Calculated properties

Nb4Se3S5 in Cm by optB88-vdW (remark: doubtful: it includes the strain energy of another functional's geometry) → energy of mixing from NbSe2 and NbS2 in the P-3m1 structure -0.166 meV/atom